First-principles data

At the rVV10 level, Br₂ICl (space group No. 12) (under biaxial strain of -1.5% in the (001) plane) (remark: doubtful: it relaxed to a cell whose proportions differ from the given one's by over 8%; without LO-TO splitting) shows a highest optical phonon frequency at Γ of 239 cm-1.
At the r²SCAN level, NaHO (space group No. 36) shows an ε_s of 6.7.
At the HSE06 level, Ca₂MgPd₂ (space group No. 71) shows a density of states within about 0.2 eV of the Fermi energy of 0.349 states/eV per atom.
At the PBEsol level, ordered Cs₀.₅K₀.₅Se₀.₅S₀.₅ (space group No. 156) shows an E_form of -0.95 eV/atom.